Crystal, System, Functional, Strain-induced change in total energy [meV per atom], Shearing stress [GPa]
ilmenite-type NaBiO3, +5.4% [11-20]/[1-100] shear strain, PET-OMat-S (machine-learned potential), 5.005, 1.965